Computed values

Q: What does DFT-r2SCAN give for Ga-substituted m-phase Hf0.5Zr0.5O2 (P21/c) with a Ga cation fraction of 6.25% and a compensating O-vacancy fraction of 1.56% (+2% biaxial strain relative to the polar phase's (001) plane, lowest-energy orientation for this phase, one Hf15Zr15Ga2O63 SQS cell) (remark: not checked against measurements)?
A: The energy relative to the polar orthorhombic Pca2_1 film is -79.7 meV per formula unit.

Task: estimate the transition-state theory on optB88-vdW//r2SCAN+rVV10 result for the reaction O-[C4H12NSi]* + MoO2Cl2 → O-MoOCl2(O[C4H12NSi])* at a full inhibitor layer of bis(dimethylamino)dimethylsilane (bound by SiMe2(NMe2)2 + H* → SiC4H12N* + C2H7N; 2.1 per nm²), less one molecule per cell, on amorphous SiO2 with 4.1×10¹⁴ OH/cm² (in-plane cell area 1.45 nm², pressure of the gas 10 Pa) (remark: not checked against measurements; from a constrained structure, not a true saddle; one patch of a glass that a learned potential made; the reference layer relaxed to a lower form; the slab has a lower form; with estimated vibrations).
Answer: base-10 logarithm of the unimolecular rate constant from the adsorbed state in s⁻¹ at 400 °C 1.2

Q: What does rev-vdW-DF2 give for Mo_6 cluster supported on a WS2 monolayer (lowest-energy isomer identified, without surface reaction) (remark: the same calculation in r2SCAN+rVV10 missed its lab check; rests on an intact structure that is metastable against reacting with the surface)?
A: The single-atom removal energy, referenced to an isolated adatom on the surface is 4.55 eV.

Task: estimate the LAK on r2SCAN geometries result for an O atom (bonded to 2 In and 1 Zn; 3.35 Å from the defect) at interstitial H (charge -1; as H on metal; nearest metals Zn at 1.7 Å, Zn at 1.7 Å, In at 2.7 Å, In at 3.2 Å and Zn at 3.4 Å) in a-In–Ga–Zn–O with cation ratio In:Ga:Zn = 2:1:2 (remark: such values missed their lab check; a learned potential made the glass; usually not the lowest form at this charge).
Answer: C_Q (e²qQ/h) of ¹⁷O 3.91 MHz

Task: estimate the LAK on r2SCAN geometries result for an O atom (bonded to 2 In and 1 Ga at 1.83 to 2.20 Å) in a-In–Ga–Zn–O with cation ratio In:Ga:Zn = 3:2:1 (pristine, quenched model 2) (remark: such values missed their lab check; a learned potential made the glass).
Answer: C_Q (e²qQ/h) of ¹⁷O 4.60 MHz

Q: What does transition-state theory on optB88-vdW//r2SCAN+rVV10 give for the reaction [C6H6N]* + HfCp2Cl2 → Cl* + [C6H6N]Hf(C5H5)2Cl (HfCp2Cl2 = dichlorobis(cyclopentadienyl)hafnium) at a full inhibitor layer of aniline (bound by aniline → C6H6N* + ½ H2; 5.4 per nm²) on pristine Cu(111) (in-plane cell area 1.48 nm², pressure of the gas 10 Pa) (remark: not checked against measurements; a higher saddle may lie on the way; a surface atom is drawn up, over an unknown barrier; an inhibitor lifts off the surface, over an unknown barrier; an unconfirmed saddle; with estimated vibrations)?
A: The base-10 logarithm of the per-site net rate in s⁻¹ at 150 °C, assuming no competing reactions is -14.4, the base-10 logarithm of the per-site net rate in s⁻¹ at 250 °C, assuming no competing reactions is -11.9 and the base-10 logarithm of the per-site net rate in s⁻¹ at 350 °C, assuming no competing reactions is -10.1.

Q: What does RPBE on r2SCAN geometries give for vacancy-mediated migration of silicon in Ti2N (dititanium nitride) [P42/mnm, #136] (substitutional on the Ti site, paired with V_Ti) (remark: not checked against measurements; activation energies built on it missed their lab check)?
A: The Em (3D) is 2.06 eV and the E_saddle,max (solute hops) − E_min (solute–vacancy pair) is 1.98 eV.

Q: What does PW6B95-D3(BJ)//ωB97X-D3(BJ) give for the gas-phase protolysis Al(C2H5)3 + HI → Al(C2H5)2I + C2H6?
A: The enthalpy of reaction at 298 K is -178.6 kJ/mol.

Q: What does DFT-HSE06 give for an interstitial O2 molecule in amorphous InGaZnO4 (cooled at 270 K/ps) (at a site beside a void where it rests at charge 0 as a triplet O2 molecule, with O bonded to no metal, and O bonded to no metal) (remark: a learned potential made the glass; not checked against measurements, and a related check on crystals missed; one site in one model; includes a lasting rearrangement of the glass)?
A: The (0/-2) thermodynamic transition level below the conduction band edge is 0.50 eV, the (0/-1) thermodynamic transition level below the conduction band edge is 0.60 eV and the (-1/-2) thermodynamic transition level below the conduction band edge is 0.40 eV.

Task: estimate the CCSD(T)//ωB97X-D3(BJ) result for the gas-phase dissociative electron attachment e⁻ + Te(OH)2 → Te(OH) + OH⁻ (remark: not checked against measurements).
Answer: 0 K thermochemical threshold energy 1.12 eV

Q: What does RPBE//r2SCAN+rVV10 give for the etch step CHF3(g) → CF2 (near the surface, with no covalent bond to it) + F (on 1 Al) + H (on 1 O) (CHF3 breaking its C-F bond) on clean (0001)-oriented α-Al2O3 slab (surface unit cell of 1.37 nm²) (remark: not checked against measurements)?
A: The activation barrier relative to the adsorbed state is 0.54 eV, the ΔETS (relative to the separated reactants) is 0.36 eV and the Eb,rev is 0.10 eV.

Q: What does HISS give for oxygen vacancy (V_O) in amorphous indium gallium zinc oxide with In:Ga:Zn = 1:3:2 (remark: a learned potential made the glass; leaves out levels buried in the valence band)?
A: The σ of the occupied KS defect level over sites, charge 0 is 0.32 eV.

Q: What does DFT-HSE06 give for H interstitial in 5:1:6 (In:Ga:Zn) amorphous In-Ga-Zn oxide (average over sites) (remark: a learned potential made the glass; not checked against measurements; only 8 of 28 sites gave a value; in r2SCAN it would probably ionise first at some sites; a larger cell would probably lower r2SCAN's barrier at most sites)?
A: The lowest Eb, metal-bound H → OH, single hop, charge -1 is 1.23 eV.

Task: estimate the B3LYP-D4/C-PCM result for the second transition state in the aqueous cleavage of the Sc-O bond of Sc(OH)2(H2O)-OSc(OH)2(H2O) (a cluster model of Sc2O3) by HF2⁻ (3 further explicit waters, etchant at 1 mol/L, a path on which the metal first binds the new group; at this point: Sc-F forms).
Answer: interatomic distance r(Sc-O) for the bond to the departing group 2.147 Å, imaginary frequency (absolute value) 98 cm-1, Sc···F distance for the bond being formed 3.103 Å and attack angle relative to the bond to the leaving group 83 deg

Q: What does DFT-HSE06 give for Cl on C's site next to a vacancy of Si in 4H-SiC [P63mc] (4H polytype, charge 0, spin 1/2, on the hexagonal site of C and the quasi-cubic site of Si, about C1 symmetry, nucleus: C with 4 Si at 1.88 to 1.90 Å, 2.91 Å from the atom with the most spin)?
A: The smallest-magnitude principal component of the carbon-13 HFC tensor is 9.51 MHz, the principal ¹³C hyperfine coupling constant of intermediate magnitude is 9.57 MHz, the largest-magnitude principal component of the carbon-13 HFC tensor is 27.9 MHz and the part of the ¹³C hyperfine constant a_iso due to core-electron spin polarization is -6.50 MHz.

Task: estimate the RPBE on rescaled r2SCAN geometries result for an isolated 0.69 nm thick (100) slab of NbAs (niobium monoarsenide) [I41md, #109] (number of atomic layers: 4, T: 300 K, transport axis: [010]) (remark: not checked against measurements; a slightly lower magnetic state may exist).
Answer: G_ball/W 4.22 G₀/nm, ballistic conductance normalised to cross-sectional area 0.468 ×10¹⁵ S/m², per-area ballistic conductance ratio (G/A)/(G/A)_bulk 8.75 and fraction of bulk conductivity at the same constant scattering time 4.11